Computed values

scalar-relativistic r²SCAN predicts that the Be–Lu pair (neutral atoms, isolated) (energy: CM frame, scattering: classical, potential: repulsive part, state: lowest found) (remark: not checked against measurements) has a momentum-transfer cross section (at 100 eV) of 2.37 Å², a momentum-transfer cross section (at 300 eV) of 1.30 Å², a momentum-transfer cross section (at 1000 eV) of 0.604 Å² and a momentum-transfer cross section (at 3000 eV) of 0.267 Å².
HSE06 + one-dimensional multiphonon theory gives Hg on Ga's site in wurtzite GaN in P63mc (net spin 2 μB at charge +1 and 1 μB at charge 0) (remark: near or past the s-wave limit, so it only shows fast capture; such values missed their lab check badly, and real capture can be far faster) a direct multiphonon capture cross-section at 300 K (hole capture at charge 0) of 2.9e-14 cm², a direct multiphonon capture cross-section at 150 K (hole capture at charge 0) of 4.7e-14 cm², a direct multiphonon capture cross-section at 450 K (hole capture at charge 0) of 2.1e-14 cm², a direct multiphonon capture coefficient at 300 K (hole capture at charge 0) of 2.9e-07 cm³/s and an activation energy of the capture cross-section near 300 K (hole capture at charge 0) of -0.02 eV.
HSE06 at r²SCAN's lattice gives H in an interstitial position in zinc-blende SiGe (chemically ordered alloy, defect charge +1, point group C_3v) a bond length H-Si (at the defect, 64-site cell, one k-point) of 1.556 Å.
ωB97M-V//PBE0-D3(BJ) gives the gas-phase reaction GaH2(NHMe) → GaH + MeNH2 (remark: not checked against measurements) a reaction enthalpy at 298 K of 110.0 kJ/mol, a Gibbs energy of reaction at 298 K and 1 bar of 69 kJ/mol, a Gibbs energy of reaction at 500 K and 1 bar of 42 kJ/mol and a Gibbs energy of reaction at 700 K and 1 bar of 15 kJ/mol.
DFT (r2SCAN) predicts that Au in an interstitial position in B-Ta<sub>2</sub>O<sub>5</sub> in C2/c, #15 has a Bader charge of the Au atom (defect charge +5) of 1.71 e, a Bader charge of the Au atom (defect charge +3) of 1.21 e and a Bader charge of the Au atom (defect charge +1) of 0.52 e.
PBE0-D3(BJ)//ωB97X-D3(BJ) gives the gas-phase dissociative electron attachment e⁻ + SnMe2I2 → SnMeI2 + CH3⁻ (remark: not checked against measurements) a thermochemical threshold energy at 0 K of 2.75 eV.
DFT (r2SCAN) predicts that F bound to the Al vacancy in intermetallic AuAl<sub>2</sub> in Fm-3m, #225 (fluorine with 1 Al in its first coordination shell) (remark: not checked against measurements; it has a very soft mode at the vacancy, so its vibrations are rough) has a binding energy of interstitial F to the vacancy (positive if they attract, with zero-point energy) of 0.83 eV.
ωB97M-V//ωB97X-D3(BJ) predicts that the gas-phase fragmentation of IF<sub>3</sub>⁺ to F⁺ and neutral IF<sub>2</sub> (remark: not checked against measurements) has a dissociation energy at 0 K of 9.30 eV.
hybrid DFT (HSE06) gives Li-In co-doped wurtzite ZnO with 4.17% Li and 4.17% In on the cation sites (zero external stress, random alloy modelled by one Zn<sub>44</sub>Li<sub>2</sub>In<sub>2</sub>O<sub>48</sub> SQS, no domain walls) (remark: not checked against measurements) a piezoelectric constant e33 of 1.23 C/m², a piezoelectric constant e31 of -0.58 C/m², a piezoelectric constant e15 of -0.44 C/m² and a piezoelectric constant e31,f of a clamped film of -1.18 C/m².
r²SCAN-D4/SMD//B3LYP-D4 gives the aqueous cleavage of the Si-N bond of Si(NH2)3-NH2 (a cluster model of silicon nitride) by F⁻ with NH4⁺ (3 further explicit waters, etchant at 1 mol/L, its parts already together, an alternative to the lowest path found, associative path) (remark: this method missed its lab check; ωB97M-V's Si-N barriers are far below those from measured etch rates) a Gibbs energy barrier at 25 °C (largest rise from the reactants or any minimum reached first) of 39.8 kJ/mol.
r²SCAN+rVV10 predicts that the short-circuited W(110)/Pca2_1-Hf<sub>0.5</sub>Zr<sub>0.5</sub>O<sub>2</sub>(001)/W(110) heterostructure (8 cation planes thick, ordered alloy, bcc W strained to fit the film, abrupt single-domain model, polarization counted from cubic fluorite, with 1 O removed for each outermost cation at its top interface, polarized away from the top interface, planes counted from the interface that the polarization points away from) (remark: not checked against measurements) has a density of states at the Fermi level in cation plane 7 of 0.0075 per eV per cation and a density of states at the Fermi level in cation plane 8 of 0.19 per eV per cation.
RPBE//rev-vdW-DF2 predicts that the elementary step c-(CH(O)CHCHCHCHCH)* → C<sub>6</sub>H<sub>6</sub>* + O* over Ru(10-15) has an activation barrier from the adsorbed reactant of 0.48 eV.
r²SCAN+rVV10 gives polar orthorhombic Hf<sub>0.5</sub>Zr<sub>0.5</sub>O<sub>2</sub> whose cation sites are 12.5% Al and 6.25% Ge, with 3.12% of the O sites vacant to compensate (stress-free, single Hf<sub>13</sub>Zr<sub>13</sub>Al<sub>4</sub>Ge<sub>2</sub>O<sub>62</sub> special quasirandom structure, lowest-barrier path found without constraints for polarization reversal in 32 formula units) (remark: the polar phase is strongly distorted) a volume per cation site (at the transition state) of 33.28 Å³ and a computed band gap (at the transition state) of 4.29 eV.
hybrid DFT (HSE06) predicts that monoclinic (P21/c) Hf0.5Zr0.5O2 with Y on 3.12% of the cation sites, Gd on 3.12% of the cation sites and compensating vacancies on 1.56% of the O sites (stress-free, one quasi-random Hf15Zr15YGdO63 cell) has a mean static permittivity (at fixed strain) of 17.9, a lowest principal static permittivity (at fixed strain) of 15.5, a middle principal static permittivity (at fixed strain) of 18.4 and a highest principal static permittivity (at fixed strain) of 19.9.
ωB97X-D3(BJ) predicts that gaseous WHF⁺ (quartet, cation of: fluorohydridotungsten) has a zero-point energy of 0.213 eV.
transition-state theory on ωB97M(2)//PBE0-D3(BJ) gives the gas-phase reaction SiMe2(NMe2)2 + H2O → SiMe2(NMe2)(OH) + HNMe2 (remark: not checked against measurements; the barrier from the reactants' complex may be much higher) a log10 of the rate per molecule in s⁻¹ under 100 Pa of the co-reactant (200 °C) of -7.8, a log10 of the rate per molecule in s⁻¹ under 100 Pa of the co-reactant (300 °C) of -6.1 and a log10 of the rate per molecule in s⁻¹ under 100 Pa of the co-reactant (400 °C) of -4.9.